Calculated properties

BaTiSi₃O₉ (No. 188) was studied in DFT-r2SCAN, where its heat of formation equals -3.2 eV/atom.
Within r2SCAN+rVV10, Ba2PbCeO6 (R-3) is found to have a calculated bandgap energy of 2.5 eV.
Within DFT-HSE06, lead hafnium oxide (No. 108) is found to have a heat of formation of -2.6 eV/atom.
Within DFT-r2SCAN, tetrachlorostannane (No. 215) is found to have a principal component of the electric field gradient at the chlorine nucleus of 25.54 10²¹ V/m², an asymmetry parameter of the electric field gradient at the chlorine site of 0.00, a NQR frequency ν(³⁵Cl) of 25.23 MHz and a ³⁵Cl NQCC of 50.46 MHz.